First-principles data

1T-niobium(IV) selenide (+5.4% shear strain between [11-20] and [0001]) was studied in GFN1-xTB (tight binding) (remark: without LO-TO splitting), where its ω_max(Γ) equals 274 cm⁻¹.
zirconium trisulphide (ZrS3) [P2_1/m] (-3.6% biaxial strain in the (001) plane) was studied in rev-vdW-DF2, where its cell volume per atom equals 19.7 Å3/atom.
HgRhF6 [R-3] was studied in GGA-PBEsol, where its density of states within about 0.2 eV of the Fermi energy equals 0.766 states/eV per atom, its spin polarisation near the Fermi level equals -94.79 % and its largest local magnetic moment (spin contribution) equals 0.570 μ_B.
TiPtAg [I4mm] was studied in HISS, where its theoretical band-gap energy equals 0.00 eV.
HfZr5Rh4Cu2 [I4mm] was studied in HSE, where its density of states within about 0.4 eV of the Fermi energy equals 0.602 states/eV per atom.
Li2GeSe3 [Imm2] was studied in r²SCAN, where its lowest q = 0 optical phonon frequency ν_opt (minus sign if imaginary) equals 51.09 cm⁻¹.
Within HSE, Pb2ZrHfO6 [R3m] is found to have a theoretical lowest direct band-gap energy E_dir of 4.192 eV, a hole effective mass mh* harmonically averaged over directions of 0.813 m_0, a GH of 64.46 GPa, a Young's modulus E in the Hill approximation of 166.7 GPa, an elastic stiffness c11 of 250.8 GPa and an elastic stiffness c12 of 104.4 GPa.
Within PET-OMat-S (machine-learned potential), Ta2NbV3Mn6 [Cmmm] (+2% biaxial strain in the (010) plane) is found to have a cell volume per atom of 13.5 Å3/atom.